First-principles data

crystal, case, method, remark, electric quadrupole coupling constant C_Q of the O-17 nucleus [MHz]
InGaZnO4 (amorphous), "O atom (bonded to 3 In and 1 Ga; 3.26 Å from the defect) at an O vacancy holding one H (charge +1; as H on metal; the missing O was bonded to 1 In, 2 Ga and 1 Zn; nearest metals Ga at 1.9 Å, Zn at 2.1 Å, In at 2.3 Å, Ga at 2.5 Å and Ga at 2.9 Å)", LAK on r2SCAN geometries, such values missed their lab check; a learned potential made the glass, 2.16